Computed values

We ran rVV10 on ordered Sn0.25Ge0.75Te0.25Se0.75 (Pm) (+1.6% equibiaxial strain in (001)) and found that its calculated energy band gap is 0.7 eV.